First-principles data

Q: What does rev-vdW-DF2//r2SCAN+rVV10 give for the reaction O-H* + HfCl4 → O-HfCl3* + HCl at a full inhibitor layer of dichlorodimethylsilane (bound by SiMe2Cl2 + H* → SiC2H6Cl* + HCl; 3.3 per nm²) on amorphous HfO2 with 6.7 OH per nm² (1.19 nm² cell) (remark: not checked against measurements; one patch of a glass that a learned potential made)?
A: The apparent activation energy relative to the separated reactants is 1.51 eV, the energy barrier with respect to the adsorbed state is 2.07 eV, the inhibitor-induced shift in transition-state energy (inhibited minus uninhibited surface, each at its best site) is 2.82 eV, the reaction energy with the products still adsorbed, referenced to the separated reactants is 0.23 eV and the reaction energy including product desorption, relative to the separated reactants is 0.48 eV.